{"formula": "AgF2H", "sg": "R-3m, No. 166", "case": "(11-20) facet, 7.4 Å thick film", "xc": "revTPSS", "theoretical energy band gap [eV]": 2.02}